Simulation summary

| Crystal | Space group | Case | Functional | Remark | Result |
|---|---|---|---|---|---|
| Al3Ga5C6 | Pm | - | PET-MAD-S 1.6 (machine-learned potential) | - | volume 12.0 Å³ per atom |
| Ag5Co2S4Br | Imm2, No. 44 | - | PET-OMat-S (machine-learned potential) | doubtful: it relaxed to a cell whose proportions differ from the given one's by over 8% | volume 19.2 Å³ per atom |
| Sn5STe4 | R-3m, No. 166 | - | DFT-PBEsol | - | cell length a 4.375 angstrom; c 53.21 angstrom; calculated density 6.415 g/cm^3; mean NN distance 3.067 angstrom |
| C4H6N4O3S2 | P-1, No. 2 | (100) biaxial strain, ε = -1% | DD-r2SCANH | - | theoretical E_g 6.13 eV |